| Formula | Case | Theory | Remark | Average initial-state binding-energy shift ΔE_B of the Ge 2p level from its mean in the germanium interior [eV] | min ΔE_B(Ge 2p, initial state) relative to the Ge interior mean [eV] | Ge 2p ΔBE_max (initial state, vs. Ge-interior mean) [eV] |
|---|---|---|---|---|---|---|
| GeO2 on Ge(001) (model 2) | model's 22 Ge atoms bonded to four O in the amorphous GeO2 in a stack | PBEsol on HSE06 geometries | atoms' shifts narrowly missed their lab check; one small model of the interface; includes this model's interface dipole | 0.09 | -0.12 | 0.32 |